DFT results

According to DFT-PBE, RuCoNi2Si8 (P2/m, #10) (at p = 2.5 GPa) has a unit-cell parameter a of 6.717 Å, a b lattice parameter of 3.807 Å, a length of lattice vector c of 6.728 Å, a calculated density of 5.167 g cm⁻³ and an avg. NN distance r_NN of 2.326 Å.
At the DFT-PBE level, TaMo3As4 (P-6m2, #187) (+2% [0001] uniaxial strain) shows a unit-cell parameter a of 6.697 Å, a length of lattice vector c of 3.450 Å, a calculated density of 9.521 g cm⁻³, an avg. NN distance r_NN of 2.586 Å, a d_min(Ta–first shell) of 2.613 Å and a maximum first-shell Ta–neighbour separation r_max of 2.613 Å.
According to PBE+D3(BJ), SbVSe4 (P-6m2) (+1% biaxial strain in the (11-20) plane) has a unit-cell parameter a of 3.491 Å, a length of lattice vector c of 12.95 Å, a calculated density of 5.979 g cm⁻³, an avg. NN distance r_NN of 2.654 Å, a d_min(V–first shell) of 2.535 Å and a maximum first-shell V–neighbour separation r_max of 2.546 Å.
At the DFT-PBEsol level, WOS (Cmmm, #65) shows a unit-cell parameter a of 6.901 Å, a b lattice parameter of 8.411 Å, a length of lattice vector c of 2.913 Å, a calculated density of 9.110 g cm⁻³, an avg. NN distance r_NN of 2.116 Å and a d_min(S–first shell) of 2.334 Å.